DFT results

Within GLLB-SC, lead thiosilicate (Pb$_2$SiS$_4$) (space group P2$_1$/m) is found to have a CBM effective mass of 0.43 m_0. MgSn$_3$O$_4$ (space group I4mm) (on the lattice of CdSn3O4) was studied in rVV10, where its CBM effective mass equals 0.35 m_0. Within LMBJ, LiAgBa$_2$Te$_2$F$_2$ (space group P-4m2) is found to have a CBM effective mass of 0.44 m_0. Within mBEEF, InAsF$_6$ (space group R-3) is found to have a CBM effective mass of 0.84 m_0. Within BEEF-vdW, platinum tetrafluoride (PtF$_4$) (space group I4$_1$md) (+1.5% uniaxial strain along [110], other dimensions held) (remark: doubtful: the cell may not be fully relaxed) is found to have a CBM effective mass of 4.14 m_0. Within WC, CuGa$_4$AlTe$_8$ (space group P-42m) (remark: doubtful: the gap is so narrow that the bands may be inverted) is found to have a CBM effective mass of 0.08 m_0. Within DFT-LDA, Na$_2$BiSbO$_4$ (space group C2) is found to have a CBM effective mass of 0.34 m_0. Within GGA-PBEsol, brownmillerite Sr$_2$In$_2$O$_5$ (-1.6% biaxial strain in the (100) plane) is found to have a CBM effective mass of 0.30 m_0. Sr6N2BiSb (space group Fm-3m) was studied in mBJ, where its CBM effective mass equals 0.27 m_0. Within DFT-LDA, Al2Si2O7 (space group P21/c) is found to have a CBM effective mass of 0.43 m_0. Within SCAN+rVV10, PbSrSc4O8 (space group P-31m) is found to have a CBM effective mass of 1.68 m_0. K$_2$Na$_3$Br$_5$ (space group C2/m) was studied in r²SCAN, where its CBM effective mass equals 0.37 m_0. Within MVS, Ca2Ta2O7 (space group Fd-3m) (+0.5% uniaxial strain along [110]) is found to have a CBM effective mass of 0.72 m_0. CH$_2$ClI (space group Pna2$_1$) (+1% biaxial strain in the (001) plane, other dimensions held) was studied in rVV10, where its CBM effective mass equals 1.24 m_0. BaSrHfS4 (space group Cmmm) was studied in r²SCAN (remark: doubtful), where its CBM effective mass equals 0.27 m_0. Within HSE06+D3(BJ), C2N2S2Se (space group Pnma) (at 1.5 GPa) is found to have a CBM effective mass of 0.72 m_0. Within GGA-PBEsol, Pb$_7$Se$_3$Te$_4$ (space group R-3m) (+0.8% uniaxial strain along [0001]) is found to have a CBM effective mass of 0.12 m_0. Within r2SCAN+rVV10, HfPtS$_4$ (space group P1) (at 1.5 GPa) is found to have a CBM effective mass of 0.71 m_0. Within r²SCAN, Pb$_5$HgSe$_3$Te$_3$ (space group P3m1) is found to have a CBM effective mass of 0.29 m_0. Within LAK, PbTi2GeO6 (space group Fm-3m) (at 8 GPa) (remark: doubtful) is found to have a CBM effective mass of 0.72 m_0. Within GGA-PBEsol, RuAsSe (space group P2$_1$/c) (on the lattice of FeAsSe) (remark: doubtful) is found to have a CBM effective mass of 2.10 m_0. Ga$_2$SeTe$_2$ (space group Imm2) (+2.25% uniaxial strain along [100], other dimensions held) was studied in TASK (remark: doubtful), where its CBM effective mass equals 0.23 m_0. CsLaSn$_2$O$_6$ (space group P4/mmm) was studied in vdW-DF, where its CBM effective mass equals 0.18 m_0. Mg$_2$PSb$_3$ (space group Cmc2$_1$) was studied in r²SCAN, where its CBM effective mass equals 0.43 m_0. elpasolite Cs$_2$NaYBr$_6$ (space group Fm-3m) was studied in BLYP (remark: doubtful), where its CBM effective mass equals 1.64 m_0. In the lab, Ne (solid, Fm-3m) at ambient pressure shows an electron mass of 0.5 m_e (from Wannier series of Xe impurity, impurity exciton spectra). Within r²SCAN, neon (Ne) (space group Im-3m) (at 2 GPa) is found to have a CBM effective mass of 0.74 m_0. Within HSE, PbHfSiO$_5$ (space group C2/c) (+0.75% biaxial strain in the (100) plane) (remark: doubtful) is found to have a CBM effective mass of 1.34 m_0. SnZnSe$_2$ (space group P6$_3$mc) was studied in MVS, where its CBM effective mass equals 0.42 m_0. In3Al2P3As2 (space group R3m) (-1.2% biaxial strain in the (0001) plane) was studied in r²SCAN, where its CBM effective mass equals 0.11 m_0. Within GGA-PBEsol, orthorhombic-I zirconium dioxide (space group Pbca) (-0.8% biaxial strain in the (001) plane) is found to have a CBM effective mass of 1.39 m_0. Within r2SCAN+rVV10, Bi4Se7S (space group Cm) (-2.4% uniaxial strain along [010]) is found to have a CBM effective mass of 0.24 m_0. BiInS$_3$ (space group R3m) (on the lattice of BiInSe3) was studied in DFT-LDA, where its CBM effective mass equals 0.29 m_0.